First-principles data

orthorhombic YbCrO3 (Pnma, #62) | HSE06 | calculated minimum direct band gap: 3.60 eV | calculated density: 8.50 g/cm3 | ΔE vs. competing phases: -22 meV/atom
orthorhombic Gd3RuO7 (Cmcm, #63) | r2SCAN | maximum atomic magnetic moment μ_max: 6.88 μB | magnetization: 0.00 T | energy of the lowest non-ferromagnetic order relative to the ferromagnetic state: -8 meV per magnetic atom
tetragonal Ni4Sb (I4/m, #87) | r2SCAN | calculated density: 9.78 g/cm3 | ΔE vs. competing phases: 52 meV/atom | atomisation energy per atom: 4.28 eV/atom | D(EF): 0.79 per eV per atom
orthorhombic GdFeAl4 (Pmma, #51) | r2SCAN | ΔEf: -0.4 eV/atom
trigonal V5Cr (P-3m1, #164) | r2SCAN | maximum atomic magnetic moment μ_max: 1.69 μB | magnetization: 0.09 T | modulus of the electron spin polarization P(EF): 11 % | energy of the lowest non-ferromagnetic order relative to the ferromagnetic state: -17 meV per magnetic atom
triclinic Pd3S8 (P-1, #2), (100) facet | r2SCAN | specific surface energy: 0.1 J/m²
CoNiAs4 (P2/m) | r2SCAN | atomic volume: 16 Å3/atom
TaNb3Ni2 (Fmm2), (133) surface, no spin | r2SCAN | specific surface energy: 2.8 J/m²
Cu5O2(AsO4)2 (P-1) | HSE06 | magnetization M: 0.0 μB/atom
Sr3Ru2O7 (I4/mmm), u: 4.2, double counting: following, bands: r2scan, kelvin: 600 | r2SCAN+DMFT at 600 K with U = 4.2 eV, paramagnetic | paramagnetic DMFT band gap: 0.0 eV | largest dynamically screened local magnetic moment along a single axis in the paramagnetic phase (DMFT): 1.11 μB | maximum instantaneous local moment along a single axis (DMFT): 1.79 μB
antipovite (Cu5O2(PO4)2) | r2SCAN+U+rVV10 | maximum atomic magnetic moment μ_max: 0.70 μB | magnetization: 0.00 T | energy of the lowest non-ferromagnetic order relative to the ferromagnetic state: -15 meV per magnetic atom
half-Heusler TiPtGe (F-43m, #216) | QSGW with the vertex | Eg (QSGW with vertex corrections): 1.14 eV | Eg^dir (QSGW + vertex): 1.96 eV
orthorhombic Cd2ZnSe3 (Cmc2_1, #36), (010) facet | r2SCAN+rVV10 | specific surface energy: 0.5 J/m²
trigonal Tl2S (P-3m1, #164) | r2SCAN | magnetization M: 0.0 μB/atom
Cs2Hg3I8 (Cm), (110) surface | r2SCAN | specific surface energy: 0.1 J/m²
rhombohedral Ca2PbSnTe4 (R-3m, #166) | HSE06 | calculated electronic band gap: 1.7 eV